First-principles data

non-crystalline SiO2 with 4.1 surface OH groups per square nanometer, reaction OH* + BuNH2 → C4H10N* + H2O (BuNH2 = butylamine), lateral cell area 1.45 nm², under 10 Pa of gas
functional: transition-state theory on optB88-vdW//r²SCAN+rVV10
remark: r2SCAN+rVV10 missed its lab check on sticking probabilities; a lower path may exist; one patch of a glass that a learned potential made; the slab has a lower form
log10 of the net rate per site in s⁻¹ at 150 °C, ignoring competing reactions: -8.2
log10 of the net rate per site in s⁻¹ at 250 °C, ignoring competing reactions: -4.5
log10 of the net rate per site in s⁻¹ at 350 °C, ignoring competing reactions: -3.8
log10 of the net rate per site in s⁻¹ at 450 °C, ignoring competing reactions: -3.5

amorphous Si3N4 surface with 4.3 NH2 nm⁻² and 4.3 NH nm⁻², reaction [C2H3O2]* + Ru(tmm)(CO)3 → [C2H3O2]Ru(tmm)(CO)2* + CO (Ru(tmm)(CO)3 = tricarbonyl(trimethylenemethane)ruthenium) at a full inhibitor layer of acetic acid (bound by AcOH + NH2* → C2H3O2* + NH3; 4.3 per nm²), less one molecule per cell,, lateral cell area 1.16 nm², under 10 Pa of gas
functional: transition-state theory on rev-vdW-DF2//r²SCAN+rVV10
remark: not checked against measurements; an unconfirmed saddle; its edge-sharing tetrahedra may be unusually reactive; one patch of a glass that a learned potential made; the slab has a lower form; with estimated vibrations
log10 of the net rate per site in s⁻¹ at 150 °C, ignoring competing reactions: -14.6
log10 of the net rate per site in s⁻¹ at 250 °C, ignoring competing reactions: -11.9
log10 of the net rate per site in s⁻¹ at 350 °C, ignoring competing reactions: -10.0

non-crystalline HfO2 with 6.7 surface OH groups per square nanometer, reaction C4H9S* + H2O → BuSH + OH* at a full inhibitor layer of butanethiol (bound by BuSH + OH* → C4H9S* + H2O; 3.3 per nm²), lateral cell area 1.19 nm², under 10 Pa of gas
functional: transition-state theory on optB88-vdW//r²SCAN+rVV10
remark: r2SCAN+rVV10 missed its lab check on layers' densities and losses; an upper limit; from a constrained structure, not a true saddle; one patch of a glass that a learned potential made; with estimated vibrations
log10 of the net rate per site in s⁻¹ at 150 °C, ignoring competing reactions: -0.4
log10 of the net rate per site in s⁻¹ at 250 °C, ignoring competing reactions: 0.3
log10 of the net rate per site in s⁻¹ at 350 °C, ignoring competing reactions: 0.8
log10 of the net rate per site in s⁻¹ at 450 °C, ignoring competing reactions: 1.2

Ru (0001), bare, reaction AlMe3 → AlMe2* + Me* (AlMe3 = trimethylaluminium) at a full inhibitor layer of acetic acid (bound by AcOH → C2H3O2* + ½ H2; 7.6 per nm²), lateral cell area 1.57 nm², under 10 Pa of gas
functional: transition-state theory on rev-vdW-DF2//r²SCAN+rVV10
remark: not checked against measurements; from a constrained structure, not a true saddle; the final products' energy is unknown; the inhibitors move aside, over an unknown barrier; with estimated vibrations
log10 of the net rate per site in s⁻¹ at 150 °C, ignoring competing reactions: -34.7
log10 of the net rate per site in s⁻¹ at 250 °C, ignoring competing reactions: -28.3
log10 of the net rate per site in s⁻¹ at 350 °C, ignoring competing reactions: -23.9

non-crystalline Al2O3 with 7.2 surface OH groups per square nanometer, reaction O-H* + HfCl4 → O-HfCl3* + HCl at a full inhibitor layer of aniline (bound by aniline + OH* → C6H6N* + H2O; 4.5 per nm²), lateral cell area 1.11 nm², under 10 Pa of gas
functional: transition-state theory on HSE06-D3(BJ)//r²SCAN+rVV10
remark: not checked against measurements; from a constrained structure, not a true saddle; one patch of a glass that a learned potential made; other bonds change too; the final products' energy is unknown; the slab has a lower form; with estimated vibrations
log10 of the net rate per site in s⁻¹ at 150 °C, ignoring competing reactions: -55.0
log10 of the net rate per site in s⁻¹ at 250 °C, ignoring competing reactions: -44.5
log10 of the net rate per site in s⁻¹ at 350 °C, ignoring competing reactions: -37.4

W (110), bare, reaction Mo(CO)6 → Mo(CO)5* + CO* at a full inhibitor layer of N,N-dimethylaniline (bound by PhNMe2 → C8H10N* + ½ H2; 2.0 per nm²), lateral cell area 1.48 nm², under 10 Pa of gas
functional: transition-state theory on optB88-vdW//r²SCAN+rVV10
remark: not checked against measurements; with estimated vibrations
log10 of the net rate per site in s⁻¹ at 150 °C, ignoring competing reactions: -1.4
log10 of the net rate per site in s⁻¹ at 250 °C, ignoring competing reactions: -1.7
log10 of the net rate per site in s⁻¹ at 350 °C, ignoring competing reactions: -1.8